First-principles data

According to r2SCAN+rVV10, PtTaSi in P6<sub>3</sub>mc has a ΔE<sub>f</sub> of -0.55 eV per atom.

At the DFT (r2SCAN) level, CdPb<sub>4</sub>Te<sub>5</sub> in Immm shows a ΔE<sub>f</sub> of -0.48 eV per atom.

According to hybrid DFT (HSE06), BaP<sub>4</sub> in P2<sub>1</sub>/c has a ΔE<sub>f</sub> of -0.52 eV per atom.

At the r2SCAN+D3(BJ) level, AgBC<sub>4</sub>N<sub>4</sub> (silver tetracyanoborate) in P-43m shows a ΔE<sub>f</sub> of 0.28 eV per atom.